DFT results

Within r2SCAN, Mg2Co2Ga3 (C2/m) (biaxially strained by +2% in the (001) plane) is found to have a longest Ga bond length in the first coordination shell of 3.220 Å and an out-of-plane strain ε⊥ for the (001) orientation of -1.898 %.